DFT results

At the PET-MAD-S 1.6 (machine-learned potential) level, HfMoCSi in R3m, rhombohedral shows an energy of formation of -0.5 eV/atom.